Simulation summary

near-interfacial O_i defect in the a-HfO2/single-layer MoS2 heterostructure, 0.1 Å into the monolayer MoS2 from interface 2, bonded to 3 Hf at charge +2, bonded to 3 Hf at charge -2 / HISS (remark: one site in one model; includes a wider rearrangement of the stack; the defect moves or rebonds away from this site; the same calculation in HSE06 missed its lab check) / defect level (+2/0) above the valence band edge of monolayer MoS2: 0.72 eV
interstitial H near the interface of amorphous SiO2 on monolayer MoS2, 0.4 Å into the monolayer MoS2 from interface 1, bonded to 1 O at charge +1, bonded to 1 H at charge -1 / HISS (remark: one site in one model; includes a wider rearrangement of the stack; the defect moves or rebonds away from this site; its depth differs with its charge; the same calculation in HSE06 missed its lab check) / defect level (+1/-1) above the valence band edge of monolayer MoS2: 1.82 eV